Computed values

crystal & system & functional & Si-As distance at the transition state (a bond that the reaction forms, shorter of two) [Å] & Si-As distance at the transition state (a bond that the reaction forms, longer of two) [Å] & Si-Si distance at the transition state (a bond that the reaction breaks) [Å] & lower bound on the transition state's imaginary frequency [cm-1] \\
\hline
adsorbate-free InAs(001)-β2(2×4) & reaction Si2H6(g) → SiH3* + SiH3* (dissociative adsorption) at the two atoms of one dimer (bare As and bare As), the dimer is a top one, 2.96 nm² cell & r2SCAN+rVV10 & 2.38 & 2.87 & 2.85 & 181 \\